Computed values

Compound, System, Functional, d_avg of the bonds involved in the stretching mode [angstrom]
α-cristobalite SiO2(101) with 4.9 single silanols per nm², "band of the O-H stretch of OH bonded to Ru and Si (one mode per cell) at the reacting site before the step O-Ru(C5H5)* + H2O → O-Ru(OH)* + CpH (earlier: RuCp2 binds at O-H and loses Cp as CpH), 1.6 nm² cell", PBEsol, 0.973